Simulation summary

Calculations on the band of the C-H stretch of CH2 bonded to C and N (the higher in wavenumber of 2 such; 2 modes per cell) at the reacting site after the step Si-H* + Hf(NEtMe)4 → Si-Hf(NEtMe)3* + HNEtMe on H-terminated Si(100)-(2×1) (one H per dimer atom) (1.2 nm² per periodic cell) with rev-vdW-DF2 (remark: the product may have lower forms) yield a mean length of the stretching bonds of 1.104 Å.
With r²SCAN with semicore states, we obtain for an O atom (bonded to 1 In, 2 Ga and 1 Zn at 1.84 to 2.11 Å) in amorphous oxide with a metal composition of In:Ga:Zn = 1:3:6 (pristine structure from quench run 3) (remark: such values missed their lab check; a learned potential made the glass) a quadrupole coupling C_Q of ¹⁷O of 3.12 MHz.
With transition-state theory on r²SCAN+rVV10, we obtain for one Kr atom in SiO2 in the amorphous state (diffusion bottleneck of a single cell, in an Si9O9 ring, centered 2.58 Å from the closest atom of the guest-free glass, closest contact d(Kr–O) = 2.84 Å) (remark: not checked against measurements; a learned potential made the glass; uncertain by an order of magnitude or more) a log10 of the permeability in mol/(m s Pa) (that cell's, dilute gas, 200 °C) of -17.7, a log10 of the permeability in mol/(m s Pa) (that cell's, dilute gas, 400 °C) of -16.6 and a log10 of the permeability in mol/(m s Pa) (that cell's, dilute gas, 900 °C) of -15.4.
With LAK on r²SCAN geometries, we obtain for an O atom (bonded to 2 In, 1 Ga and 1 Zn; 2.89 Å from the defect) at interstitial H (charge -1; as H on metal; nearest metals Zn at 1.7 Å, In at 1.9 Å, Zn at 2.6 Å, Ga at 2.8 Å and Ga at 3.0 Å) in amorphous InGaZnO4 generated with a cooling rate of 270 K/ps (remark: such values missed their lab check; a learned potential made the glass; usually not the lowest form at this charge; the sign means little, as η is near 1) a quadrupole coupling C_Q of ¹⁷O of -2.70 MHz.
With ωB97M-V//ωB97X-D3(BJ), we obtain for electron-attachment-induced SiCl3 loss from gas-phase Ge(SiCl3)Cl3 giving GeCl3⁻ (remark: not checked against measurements) a thermochemical threshold energy at 0 K of -0.94 eV.
Calculations on C2H4 adsorbed on Si/Ti-terminated Ti5Si3(0001) with detailed balance with unit sticking on r²SCAN+rVV10//rev-vdW-DF2 (remark: the same calculation in rev-vdW-DF2 missed its lab check on binding energies; run without spin, with rev-vdW-DF2's change with spin added; the program warned about an electronic state) yield a log10 of the desorption rate constant in s⁻¹ (200 °C) of -5.4, a log10 of the desorption rate constant in s⁻¹ (300 °C) of -1.5 and a log10 of the desorption rate constant in s⁻¹ (400 °C) of 1.2.
Calculations on the product complex of the gas-phase reaction HfCpCl3 + Si(OCH3)(OSiH3)3 → Hf(OSi(OSiH3)3)Cl3 + cyclo[CH(CH3)CHCHCHCH] (singlet; second reactant: a molecular model of a methoxy group; surface modeled: silica) with ωB97X-D3(BJ) yield a Hf-C distance (bond that the reaction breaks) of 2.81 Å, a Hf-C Mayer bond order (bond that the reaction breaks) of 0.40, a C-O distance (bond that the reaction breaks) of 3.20 Å, a C-O Mayer bond order (bond that the reaction breaks) of 0.00, a Hf-O distance (bond that the reaction forms) of 1.95 Å and a Hf-O Mayer bond order (bond that the reaction forms) of 0.99.
With CCSD(T)//ωB97X-D3(BJ), we obtain for gaseous AlHI2 (name: hydridodiiodoaluminium) (remark: not checked against measurements) a vertical electron affinity of 0.33 eV, an adiabatic electron affinity of 1.34 eV and an anion vertical detachment energy of 2.24 eV.
Calculations on the gas-phase dissociative electron attachment e⁻ + GeMe3(NHtBu) → GeMe2(NHtBu) + CH3⁻ with ωB97M-V//ωB97X-D3(BJ) (remark: not checked against measurements) yield a thermochemical threshold energy at 0 K of 3.26 eV.
Calculations on an O atom (bonded to 3 In and 1 Zn; 2.71 Å from the defect) at interstitial H (charge -1; as H on metal; nearest metals In at 1.9 Å, In at 2.0 Å, In at 2.2 Å, Zn at 2.9 Å and Ga at 3.2 Å) in amorphous oxide with a metal composition of In:Ga:Zn = 2:2:1 with r2SCAN meta-GGA (remark: such values missed their lab check; a learned potential made the glass; usually not the lowest form at this charge) yield a quadrupole coupling C_Q of ¹⁷O of -2.46 MHz and a field-gradient asymmetry η of 0.56.
Calculations on electron attachment to an isolated RuH(PF3)2 molecule with dissociation into neutral RuH(PF3) and the PF3⁻ anion with ωB97M-V//ωB97X-D3(BJ) (remark: not checked against measurements) yield a thermochemical threshold energy at 0 K of 1.86 eV.
Calculations on the aqueous cleavage of the Hf-O bond of Hf(OH)3-OAl(OH)2(H2O) (a cluster model of doped or mixed HfO2) by HF2⁻ (alternative path (not the lowest found) with the incoming ligand adding to the metal first, 3 extra explicit waters, 1 M etchant) with r²SCAN-D4/SMD//B3LYP-D4 (remark: this method missed its lab check; the metal has fewer neighbors than in many solids, so may react far more easily than its film; the metal may hold too few waters; ωB97M-V's barriers on metals are below measured ones; forms with a further bridge, which can be much lower, were left out) yield a Gibbs energy barrier at 25 °C (largest rise from the reactants or any minimum reached first) of 60.4 kJ/mol.
Calculations on atomic hydrogen adsorbed on the clean (110) facet of W (adsorbate loading of 0.88 per nm²) with RPA@PBEsol//r²SCAN+rVV10 (remark: not checked against measurements) yield an adsorption energy (negative if bound) of -3.06 eV.
With r²SCAN+rVV10, we obtain for a single K adatom on Cu(100) a distance to the nearest Cu atom (at its lowest site) of 3.23 Å, a height above the clean surface's outermost atom (at its lowest site) of 2.72 Å, a Bader charge (at its lowest site) of 0.83 e and a magnitude of its Hirshfeld spin moment (at its lowest site) of 0.00 μB.
With r2SCAN meta-GGA, we obtain for interstitial oxygen adjacent to interstitial oxygen in hexagonal La2O3 (space group P-3m1, no. 164) (most stable configuration of each charge state) (remark: not checked against measurements) a relaxation volume (charge -4, Fermi level at the valence band top) of 30.2 Å³, a relaxation volume (charge -4, Fermi level at the conduction band bottom) of 29.0 Å³, a slope of the formation energy with tensile biaxial strain in the (001) plane (charge -4, Fermi level at the valence band top) of -380 meV/%, a slope of the formation energy with tensile strain under uniaxial stress along [100] (charge -4, Fermi level at the valence band top, minimum over orientations) of -108 meV/% and a slope of the formation energy with tensile strain under uniaxial stress along [100] (charge -4, Fermi level at the valence band top, maximum over orientations) of -1 meV/%.
Calculations on zirconium at the molybdenum position in 2H-MoSe2 (space group P63/mmc, no. 194) with r²SCAN+rVV10 with HSE06 band edges (remark: a lower state may be missing) yield a highest stable charge of 0.00 e.